DFT results

Calculations on the (111) facet of cyclododecasulfur (S) with r2SCAN+D4 yield an E$_{surf}$ of 0.1 J/m2.